Simulation summary

second intermediate in the aqueous cleavage of the B-O bond of B(OH)2-OPO(OH)2 (a cluster model of borophosphosilicate glass) by H3PO4, 3 further explicit waters, etchant at 1 mol/L, associative path; at this point: adduct by B3LYP-D4/C-PCM -> B-O bond distance (bond to the leaving group) 1.517 Å
intermediate in the aqueous cleavage of the B-O bond of B(OH)2-OSi(OH)3 (a cluster model of borosilicate glass) by OH⁻, no further explicit waters, etchant at 1 mol/L, associative path; at this point: adduct by B3LYP-D4/C-PCM -> B-O bond distance (bond to the leaving group) 1.499 Å
the transition state of the gas-phase ligand exchange Cu(hfac)(cod) + BH3 → CuH(cod) + BH2OC(CF3)(CHC(CF3)(O)), singlet path, step 2 of 2; cod: 1,5-cyclooctadiene, hfac: hexafluoroacetylacetonate by ωB97X-D3(BJ) -> B–O distance (bond formed in the reaction) 1.38 Å, B–O Mayer BO (bond made in the reaction) 1.16
the gas-phase protolysis B(CH3)(OH)2 + H2O → B(OH)3 + CH4 by ωB97X-D3(BJ) -> r_B–O (new bond in product 1) 1.37 Å, B-O Mayer BO (bond formed, product 1) 1.41, B Hirshfeld charge (first product) 0.31 e, new H–C bond length in the second product 1.10 Å, Mayer bond order of the second product's new hydrogen–carbon bond 1.00